Simulation summary

| formula | system | theory | remark | free-to-bound emission linewidth at 0 K (electron capture in charge state 0) [eV] |
|---|---|---|---|---|
| baddeleyite-type HfO2 | B_Hf, μ_tot(q = 0) = 1 μB, μ_tot(q = -1) = 0 μB | HISS | it has rearranged away from the named sites; such values missed their lab check | 0.60 |